Simulation summary

LAK on r2SCAN geometries gives an In atom (with a share of the trapped electrons; neighbours O at 2.11, 2.18 and 2.23 Å; nearest metal In at 2.80 Å; 3.6 Å from the defect) at interstitial H (charge -1; as a hydroxyl; nearest metals Ga at 2.3 Å, Ga at 2.8 Å, In at 3.3 Å, In at 3.3 Å and In at 3.6 Å) in InGaZnO4 (amorphous, quench rate = 270 K/ps) (remark: such values missed their lab check, which had only other elements; a learned potential made the glass; metals trap two of the electrons, and in HSE06 such forms are almost never as stable as charge +1) a quadrupole coupling C_Q of ¹¹⁵In of -304 MHz and a field-gradient asymmetry η of 0.26.